Crystal; System; Method; Remark; Average interatomic distance in the bonds that stretch [Å]
silylated α-cristobalite SiO2(101) (OSiMe3 coverage 2.4 nm⁻², OH coverage 2.4 nm⁻²); band of the O-H stretch of weakly hydrogen-bonded OH bonded to Si (one mode per cell), 1.6 nm² per periodic cell; PBEsol; one of several forms of this termination; 0.973
clean alpha-Al2O3 (0001); "band of the C-H stretch of CH3 bonded to N (the highest in wavenumber of 3 such; one mode per cell) at the reacting site after the step SiMe3(NMe2) → SiMe3* + NMe2*, 1.4 nm² per periodic cell"; rev-vdW-DF2; the product may have lower forms; 1.104
silicon (001) (clean, 2x1 reconstruction); band of the symmetric Si-H stretch of SiH2 bonded to C and Si (one mode per cell) at the reacting site after the step Si2H6(g) → Si2H5* + H* (at the two atoms of one dimer (bare Si and bare C)), 2.4 nm² per periodic cell; rev-vdW-DF2; the product may have lower forms; 1.502
(0001) surface of β-Si3N4 bearing 6.0 NH2 and 6.0 NH per square nanometer; "band of the Si-N stretch of NH2 bonded to Si (mixed with the motion of the slab's own bonds; 2 modes per cell) at the reacting site before the step N-H* + HfCp(NMe2)3 → N-Hf(C5H5)(NMe2)2* + HNMe2, 1.5 nm² per periodic cell"; PBEsol; -; 1.732
hydroxylated monoclinic HfO2(-111), with 2.3 terminal OH and 2.3 bridging OH per nm²; band of the O-H stretch of hydrogen-bonded OH bonded to two Hf (one mode per cell) at the reacting site before the step O-H* + SiMe2(NMe2)2 → O-SiMe2(NMe2)* + HNMe2, 1.3 nm² cell; rev-vdW-DF2; -; 1.012
H-terminated Ge(110) (apart from the reaction site); band of the symmetric C-H stretch of CH3 bonded to Si (one mode per cell) at the reacting site after the step SiH3CH3(g) → SiH2CH3* + H* (at two bonded surface atoms (bare Ge and bare Ge)), 1.4 nm² per periodic cell; rev-vdW-DF2; the product may have lower forms; 1.102
hydroxylated cubic bixbyite In2O3(111) at a bridging OH coverage of 3.4 per nm²; band of the O-H stretch of OH bonded to three In (3 modes per cell) at the reacting site before the step O-H* + HfCl4 → O-HfCl3* + HCl, 1.8 nm² per periodic cell; rev-vdW-DF2; -; 0.974